DFT results

HSE predicts that Zn₅In₂TeSe₇ (space group Cm) has an excess enthalpy over a mechanical mixture of I4̄m2 Zn₅In₂Se₈ and I4̄m2 Zn₅In₂Te₈ of 8.835 meV/atom.